First-principles data

According to DFT-LDA, SiSn (space group P63mc) (remark: doubtful: it includes the strain energy of another functional's geometry) has an energy relative to the P2/c structure of -76.56 meV/atom.
At the DFT (PBE) level, Cd4S3Se (space group P-43m) (-1% [110] uniaxial strain) shows a volume of 26.9 Å³ per atom.